diamond cubic Si (space group Fd-3m), Ag on Si's site next to interstitial H, charge -1, spin 1/2, about Cs symmetry, nucleus: Ag with 1 H at 1.76 Å and 4 Si at 2.36 to 2.79 Å, part of the defect, 2.45 Å from the atom with the most spin
functional: DD-PBE0 on HSE06 geometries
remark: transition-metal guests' couplings missed their lab check; not fully relaxed; the orbital term is left out, and may be large
isotropic hyperfine coupling constant of ¹⁰⁷Ag: 13.2 MHz
b(¹⁰⁷Ag) (A∥ = a + 2b): -15.8 MHz